Computed values

| Compound | Space group | Theory | Remark | Result | experiment |
|---|---|---|---|---|---|
| orthorhombic Li2O3Ta | Fddd | r2SCAN meta-GGA | - | phonon cutoff frequency 737 cm-1; maximum longitudinal phonon frequency at the Gamma point 737 cm-1; average phonon wavenumber 359 cm-1; Debye characteristic temperature from the first moment of the phonon spectrum 688 K; largest phonon DOS gap 0 cm-1; zero-point energy (ZPE) 66.7 meV/atom | - |
| InVO(PO4) | P-1 | r2SCAN+U | - | phonon cutoff frequency 1145 cm-1; maximum longitudinal phonon frequency at the Gamma point 1138 cm-1; average phonon wavenumber 450 cm-1; Debye characteristic temperature from the first moment of the phonon spectrum 863 K; largest phonon DOS gap 311 cm-1; zero-point energy (ZPE) 83.6 meV/atom | - |
| YNi3AuB | P6/mmm | r2SCAN meta-GGA | - | phonon cutoff frequency 638 cm-1; average phonon wavenumber 228 cm-1; Debye characteristic temperature from the first moment of the phonon spectrum 438 K; largest phonon DOS gap 190 cm-1; zero-point energy (ZPE) 42.5 meV/atom; constant-volume specific heat capacity at 298 K 0.279 kJ/(kg K) | - |
| stannite Ag2S4SnZn | - | r2SCAN meta-GGA | - | phonon cutoff frequency 357 cm-1; maximum longitudinal phonon frequency at the Gamma point 354 cm-1; average phonon wavenumber 177 cm-1; Debye characteristic temperature from the first moment of the phonon spectrum 339 K; largest phonon DOS gap 33 cm-1; zero-point energy (ZPE) 32.9 meV/atom | - |
| monoclinic GeOSe | P21/c | r2SCAN+rVV10 | - | phonon cutoff frequency 926 cm-1; maximum longitudinal phonon frequency at the Gamma point 925 cm-1; average phonon wavenumber 281 cm-1; Debye characteristic temperature from the first moment of the phonon spectrum 539 K; largest phonon DOS gap 248 cm-1; zero-point energy (ZPE) 52.3 meV/atom | - |
| monoclinic CaO6V2 | C2/m | r2SCAN meta-GGA | - | phonon cutoff frequency 1050 cm-1; maximum longitudinal phonon frequency at the Gamma point 1049 cm-1; average phonon wavenumber 401 cm-1; Debye characteristic temperature from the first moment of the phonon spectrum 769 K; largest phonon DOS gap 59 cm-1; zero-point energy (ZPE) 74.5 meV/atom | - |
| ScSeS | C2/m | r2SCAN meta-GGA | - | phonon cutoff frequency 364 cm-1; maximum longitudinal phonon frequency at the Gamma point 361 cm-1; average phonon wavenumber 190 cm-1; Debye characteristic temperature from the first moment of the phonon spectrum 365 K; largest phonon DOS gap 0 cm-1; zero-point energy (ZPE) 35.4 meV/atom | - |
| orthorhombic Ba2Cu3O5 | Immm | r2SCAN meta-GGA | may be too low, without LO-TO splitting | phonon cutoff frequency 520 cm-1 | - |
| zinc-blende CoO | F-43m | r2SCAN+U | - | phonon cutoff frequency 563 cm-1; average phonon wavenumber 324 cm-1; Debye characteristic temperature from the first moment of the phonon spectrum 622 K; largest phonon DOS gap 153 cm-1; zero-point energy (ZPE) 60.3 meV/atom; constant-volume specific heat capacity at 298 K 0.528 kJ/(kg K) | CoO (rock salt, Fm-3m): Debye temperature = 524 K (single crystal, 300 K, from elastic constants, resonance) |
| Sm2MgIrO6 | P21/c | r2SCAN meta-GGA | may be too low, without LO-TO splitting | phonon cutoff frequency 690 cm-1 | - |
| orthorhombic Ge2LaPd | Cmcm | r2SCAN meta-GGA | - | phonon cutoff frequency 232 cm-1; average phonon wavenumber 132 cm-1; Debye characteristic temperature from the first moment of the phonon spectrum 253 K; largest phonon DOS gap 0 cm-1; zero-point energy (ZPE) 24.5 meV/atom; constant-volume specific heat capacity at 298 K 0.246 kJ/(kg K) | - |
| orthorhombic Ba2O5Re | Pnma | r2SCAN meta-GGA | may be too low, without LO-TO splitting | phonon cutoff frequency 799 cm-1 | - |